{"formula": "reactant complex (RC) of the oxidative addition Mo(CO)₅(g) + HBr(g) → MoHBr(CO)₅(g)", "case": "singlet", "xc": "ωB97M-V//ωB97X-D3(BJ)", "remark": "not checked against measurements", "enthalpy at 298 K relative to the separated reactants [kJ/mol]": -59.4}
{"formula": "reactant complex of the gas-phase ligand exchange Ni(dmap)2 + AlH3 → NiH(dmap) + AlH2(dmap)", "case": "singlet; dmap: 1-dimethylamino-2-propoxide", "xc": "r2SCAN-D4//ωB97X-D3(BJ)", "remark": "not checked against measurements; spin-contaminated", "enthalpy at 298 K relative to the separated reactants [kJ/mol]": -163.7}